DFT results

| Compound | Case | Theory | Remark | Result |
|---|---|---|---|---|
| reaction Hf(CH3)(NH3)Cp2* → Hf(NH3)Cp2* + CH3* on Hf/N-terminated HfN(100) | - | harmonic transition-state theory on rev-vdW-DF2 | this method missed its lab check on barriers; only an estimate, as no saddle converged | decadic logarithm of the forward rate coefficient in s⁻¹ at 200 °C 7.6; decadic logarithm of the forward rate coefficient in s⁻¹ at 300 °C 8.6; decadic logarithm of the forward rate coefficient in s⁻¹ at 400 °C 9.2; log10(k_rev/s⁻¹) at 300 °C, per site at unit coverages -1.5 |
| reaction Mo(CH2CHCH2)Cp(CO)2* + O* → Mo(cyclo[CCHCHCHCH])(CH2CHCH2)(CO)2* + OH* on Mo(110) precovered with 4.6 O per nm² | surface cell area 1.75 nm² | harmonic transition-state theory on RPBE//rev-vdW-DF2 | the barrier may be too high, as the path starts above the reactants' lowest state; may be too fast, as any rise to the separated fragments isn't counted | log10 of the forward rate constant in site⁻¹ s⁻¹ at 200 °C and unit coverages -13.9; log10 of the forward rate constant in site⁻¹ s⁻¹ at 300 °C and unit coverages -9.3; log10 of the forward rate constant in site⁻¹ s⁻¹ at 400 °C and unit coverages -6.1 |
| surface reaction Si2H6* + Br* → SiH3SiH2* + HBr* on an Mo/Si-terminated tetragonal MoSi2(110) slab | - | harmonic transition-state theory on optB88-vdW//rev-vdW-DF2 | the same calculation in rev-vdW-DF2 missed its lab check on barriers; an adsorbate has partly split | log10 of the forward rate constant in site⁻¹ s⁻¹ at 200 °C and unit coverages 1.0; log10 of the forward rate constant in site⁻¹ s⁻¹ at 300 °C and unit coverages 3.1; log10 of the forward rate constant in site⁻¹ s⁻¹ at 400 °C and unit coverages 4.6; log10(k_rev/s⁻¹) at 300 °C, per site at unit coverages 11.8 |
| the reaction IrCl(CO)3* → Ir(CO)3* + Cl* on Ir(111) precovered with 21.3 B per nm² | 1.03 nm² cell | harmonic transition-state theory on optB88-vdW//rev-vdW-DF2 | the same calculation in rev-vdW-DF2 missed its lab check on clean surfaces' barriers; the surface itself rearranges; an adsorbed state may be short-lived; the layer rearranges into a higher form than its reference, and a lower one may exist; the search may have missed a lower arrangement of the layer; no saddle, as the path falls straight to the products; may be too fast, as any rise to the separated fragments isn't counted | decadic logarithm of the forward rate coefficient in s⁻¹ at 200 °C 11.8; decadic logarithm of the forward rate coefficient in s⁻¹ at 300 °C 12.1; decadic logarithm of the forward rate coefficient in s⁻¹ at 400 °C 12.3 |
| reaction chd* → cyclo[CH2CHCHCHCHCH]* + H* on Rh(111) precovered with 1.3 hfac per nm² | 1.57 nm² cell, chd: 1,3-cyclohexadiene, hfac: hexafluoroacetylacetonate | harmonic transition-state theory on r2SCAN+rVV10//rev-vdW-DF2 | the same calculation in rev-vdW-DF2 missed its lab check on clean surfaces' barriers; the slab's lower magnetic state isn't used; may be too fast, as any rise to the separated fragments isn't counted | decadic logarithm of the forward rate coefficient in s⁻¹ at 200 °C 11.7; decadic logarithm of the forward rate coefficient in s⁻¹ at 300 °C 12.0; decadic logarithm of the forward rate coefficient in s⁻¹ at 400 °C 12.2 |
| reaction Si2H6* → 2 SiH3* on Si-terminated NiSi2(111) precovered with 15.6 Si per nm² | surface cell area 1.15 nm² | harmonic transition-state theory on r2SCAN+rVV10//rev-vdW-DF2 | the same calculation in rev-vdW-DF2 missed its lab check on clean surfaces' barriers | decadic logarithm of the forward rate coefficient in s⁻¹ at 200 °C -0.1; decadic logarithm of the forward rate coefficient in s⁻¹ at 300 °C 1.9; decadic logarithm of the forward rate coefficient in s⁻¹ at 400 °C 3.3; log10 of the reactive sticking coefficient at 300 °C -10.6 |
| Al(N(CH3)2)(Cp)* → Al(Cp)* + N(CH3)2* at the Al-terminated Ni2Al3(10-11) surface | - | harmonic transition-state theory on optB88-vdW//rev-vdW-DF2 | the same calculation in rev-vdW-DF2 missed its lab check on barriers | decadic logarithm of the forward rate coefficient in s⁻¹ at 200 °C 6.2; decadic logarithm of the forward rate coefficient in s⁻¹ at 300 °C 7.7; decadic logarithm of the forward rate coefficient in s⁻¹ at 400 °C 8.8; log10(k_rev/s⁻¹) at 300 °C, per site at unit coverages 7.1 |
| reaction Sc(Me-amd)3* → Sc(CH3NC(CH3)NCH2)(Me-amd)2* + H* on Al/Sc-terminated Al3Sc(111) precovered with 2.0 Me-amd per nm² | 2.03 nm² cell, Me-amd: N,N'-dimethylacetamidinate | harmonic transition-state theory on r2SCAN+rVV10//rev-vdW-DF2 | the same calculation in rev-vdW-DF2 missed its lab check on clean surfaces' barriers; the layer rearranges into a higher form than its reference, and a lower one may exist; may be too fast, as any rise to the separated fragments isn't counted | decadic logarithm of the forward rate coefficient in s⁻¹ at 200 °C -2.1; decadic logarithm of the forward rate coefficient in s⁻¹ at 300 °C -0.2; decadic logarithm of the forward rate coefficient in s⁻¹ at 400 °C 1.1 |
| dissociation of SiH3Cl* into SiH2Cl* and H* on the Si-terminated C54 TiSi2(111) surface precovered with 15.4 F atoms/nm² | surface cell area 1.36 nm² | harmonic transition-state theory on optB88-vdW//rev-vdW-DF2 | the same calculation in rev-vdW-DF2 missed its lab check on clean surfaces' barriers; the surface itself rearranges; the layer rearranges into a lower form than its reference; the layer has a lower arrangement that the search missed; the barrier may be too high, as the path starts above the reactants' lowest state; counts from the reactant's rearranged layer; the top may be too high, as its layer is in a higher form than the reactant's; may include a further rebuilding of the surface | decadic logarithm of the forward rate coefficient in s⁻¹ at 200 °C -12.6; decadic logarithm of the forward rate coefficient in s⁻¹ at 300 °C -8.6; decadic logarithm of the forward rate coefficient in s⁻¹ at 400 °C -5.7 |
| loss of one N atom from adsorbed N2O to the Ru(0001) surface, leaving NO* and N*, at a CH2CHCHCH2 precoverage of 2.0 per nm² | surface cell area 1.02 nm² | harmonic transition-state theory on rev-vdW-DF2 | this method missed its lab check on clean surfaces' barriers | decadic logarithm of the forward rate coefficient in s⁻¹ at 200 °C 11.7; decadic logarithm of the forward rate coefficient in s⁻¹ at 300 °C 11.9; decadic logarithm of the forward rate coefficient in s⁻¹ at 400 °C 12.1; log10(k_rev/s⁻¹) at 300 °C, per site at unit coverages -6.1; log10 of the unblocked reaction probability per gas-surface encounter at 300 °C (no blocking by the layer) 0.0 |
| reaction Co(iPr-dad)2* → Co(CH3CH(CH3)NCHCNCH(CH3)CH3)(iPr-dad)* + H* on Co/Si-terminated CoSi(100) precovered with 20.5 Co per nm² | 1.56 nm² cell, iPr-dad: 1,4-diisopropyl-1,4-diazabutadiene | harmonic transition-state theory on rev-vdW-DF2 | this method missed its lab check on clean surfaces' barriers; the surface itself rearranges; DFT didn't follow the whole path; may be too fast, as any rise to the separated fragments isn't counted | decadic logarithm of the forward rate coefficient in s⁻¹ at 200 °C 7.0; decadic logarithm of the forward rate coefficient in s⁻¹ at 300 °C 8.0; decadic logarithm of the forward rate coefficient in s⁻¹ at 400 °C 8.7 |
| reaction Co(acac)2* → Co(acac)* + acac* on Si-terminated CoSi2(111) precovered with 2.7 acac per nm² | 1.49 nm² cell, acac: acetylacetonate | harmonic transition-state theory on r2SCAN+rVV10//rev-vdW-DF2 | the same calculation in rev-vdW-DF2 missed its lab check on clean surfaces' barriers; an adsorbed state may be short-lived; the barrier may be far too high, as the path may not begin at the reactant's lowest pose; the layer rearranges into a higher form than its reference, and a lower one may exist; the search may have missed a lower arrangement of the layer; may be too fast, as any rise to the separated fragments isn't counted; may be bound too weakly, as this method favours another spin | decadic logarithm of the forward rate coefficient in s⁻¹ at 200 °C -4.1; decadic logarithm of the forward rate coefficient in s⁻¹ at 300 °C -1.6; decadic logarithm of the forward rate coefficient in s⁻¹ at 400 °C 0.1 |
| chlorine loss from adsorbed NiCl2 (NiCl2* → NiCl* + Cl*) on the Ni/Si-terminated NiSi(010) slab with bulk axes b < a < c | - | harmonic transition-state theory on rev-vdW-DF2 | this method missed its lab check on barriers; the saddle has no imaginary mode on a rigid slab; it probably has a faster way to split | decadic logarithm of the forward rate coefficient in s⁻¹ at 200 °C 12.1; decadic logarithm of the forward rate coefficient in s⁻¹ at 300 °C 12.1; decadic logarithm of the forward rate coefficient in s⁻¹ at 400 °C 12.1; log10(k_rev/s⁻¹) at 300 °C, per site at unit coverages 7.5; log10 of the reactive sticking coefficient at 300 °C 0.0 |
| the reaction CNH* → CN* + H* on Al/Ru-terminated RuAl(110) | - | harmonic transition-state theory on optB88-vdW//rev-vdW-DF2 | the same calculation in rev-vdW-DF2 missed its lab check on barriers | decadic logarithm of the forward rate coefficient in s⁻¹ at 200 °C 7.6; decadic logarithm of the forward rate coefficient in s⁻¹ at 300 °C 8.5; decadic logarithm of the forward rate coefficient in s⁻¹ at 400 °C 9.1; log10(k_rev/s⁻¹) at 300 °C, per site at unit coverages 6.7 |
| CO2* → CO* + O* on the Al-terminated NiAl(100) surface | - | harmonic transition-state theory on optB88-vdW//rev-vdW-DF2 | the same calculation in rev-vdW-DF2 missed its lab check on barriers | decadic logarithm of the forward rate coefficient in s⁻¹ at 200 °C 7.7; decadic logarithm of the forward rate coefficient in s⁻¹ at 300 °C 8.7; decadic logarithm of the forward rate coefficient in s⁻¹ at 400 °C 9.4; log10(k_rev/s⁻¹) at 300 °C, per site at unit coverages 0.7; log10 of the reactive sticking coefficient at 300 °C 0.0 |
| the reaction MoH2Cp2* → MoHCp2* + H* on Mo/N-terminated β-Mo2N(001) | - | harmonic transition-state theory on rev-vdW-DF2 | this method missed its lab check on barriers; an adsorbate's ring lies on the surface, and has nearly left its metal; it probably has a faster way to split | decadic logarithm of the forward rate coefficient in s⁻¹ at 200 °C 9.0; decadic logarithm of the forward rate coefficient in s⁻¹ at 300 °C 9.7; decadic logarithm of the forward rate coefficient in s⁻¹ at 400 °C 10.3; log10(k_rev/s⁻¹) at 300 °C, per site at unit coverages 10.5 |
| surface reaction CH3CH2CH2_ads → CH3CHCH2_ads + H_ads on Ti5Si3(0001), Si/Ti termination | - | harmonic transition-state theory on RPBE//rev-vdW-DF2 | the program warned about an electronic state | decadic logarithm of the forward rate coefficient in s⁻¹ at 200 °C 4.4; decadic logarithm of the forward rate coefficient in s⁻¹ at 300 °C 5.9; decadic logarithm of the forward rate coefficient in s⁻¹ at 400 °C 7.0; log10(k_rev/s⁻¹) at 300 °C, per site at unit coverages -0.2 |
| H loss from cyclo[C(O)CCH2CH2CHCCH2CH2]* to the surface, giving cyclo[C(O)CCHCH2CHCCH2CH2]* + H*, on Pt(111) | - | harmonic transition-state theory on optB88-vdW//rev-vdW-DF2 | the same calculation in rev-vdW-DF2 missed its lab check on barriers | decadic logarithm of the forward rate coefficient in s⁻¹ at 200 °C 8.1; decadic logarithm of the forward rate coefficient in s⁻¹ at 300 °C 9.0; decadic logarithm of the forward rate coefficient in s⁻¹ at 400 °C 9.6; log10(k_rev/s⁻¹) at 300 °C, per site at unit coverages 4.4 |
| the reaction SiClF* → SiCl* + F* on Si-terminated ZrSi2(021) (axes c < a < b) | - | harmonic transition-state theory on optB88-vdW//rev-vdW-DF2 | the same calculation in rev-vdW-DF2 missed its lab check on barriers | decadic logarithm of the forward rate coefficient in s⁻¹ at 200 °C 6.2; decadic logarithm of the forward rate coefficient in s⁻¹ at 300 °C 7.4; decadic logarithm of the forward rate coefficient in s⁻¹ at 400 °C 8.2; log10(k_rev/s⁻¹) at 300 °C, per site at unit coverages 5.1 |